Calculated properties

When a two-dimensional structure of TiMnSe3 (R3m) (1 layer thick) is calculated with DFT (LDA) (remark: not the ground state; doubtful), the work function is 5.14 eV.

We ran vdW-DF-cx on the (010) surface of WMoGeSi3 (Amm2) (4.6 Å film) and found that its work function is 4.53 eV.

We ran RPBE on a two-dimensional structure of HfTeS2 (P21/m) (1 layer thick) and found that its work function is 4.48 eV.

We ran DFT-PBE on a (11-20) slab of L1₁-ordered CuPt (6.8 Å slab) and found that its work function is 4.65 eV.